When the single-electron reduction of the [Ru(HO2)3(H2O)3]⁺ cation to its neutral form in water (ligand, in any protonation state: peroxide) is calculated with ωB97M-V/C-PCM//B3LYP-D4 with no outer waters and a literature proton hydration energy (remark: the same calculation in ωB97M-V/SMD missed its lab check; a structure keeps a stray imaginary mode), the standard electrode potential vs SHE is 0.88 V. When the band of the twist of CH2 bonded to Al and C (mixed with the rock of CH3 bonded to C; one mode per cell) at the reacting site after the step O-H* + AlEt3 → O-AlEt2* + C2H6 on hydroxylated m-HfO2(-111) with 2.3 terminal and 2.3 bridging OH groups per nm² (slab model with a cell area of 1.3 nm²) is calculated with DFT (PBEsol) (remark: such values missed their lab check in r2SCAN+rVV10; the product may have lower forms), the harmonic normal-mode frequency is 1200 cm-1. When a Rh atom occupying a Hf lattice site in ZrHfO4 [Pc, No. 7] (μ_tot(q = -2) = 1 μB, μ_tot(q = -3) = 0 μB, q = -2 in a metastable atomic configuration) is calculated with DD-r2SCAN (remark: such values missed their lab check), the emission linewidth at 0 K for electron capture by the -2 charge state is 0.52 eV. When an O atom (neighbours Ga at 1.82 Å (which has 4 O), Ga at 1.94 Å (5 O), Ga at 1.96 Å (5 O); 2.17 Å from the defect) at an O vacancy (charge +2; the missing O was bonded to 2 In and 1 Ga; nearest metals Ga at 2.1 Å, In at 2.2 Å, In at 2.4 Å, Ga at 2.9 Å and Ga at 3.4 Å) in amorphous ternary oxide containing indium and gallium in a mole ratio of 1 to 2 is calculated with LAK on r2SCAN geometries (remark: such values missed their lab check; a learned potential made the glass), the ¹⁷O quadrupole coupling constant (C_Q) is 4.64 MHz and the EFG asymmetry parameter η is 0.76.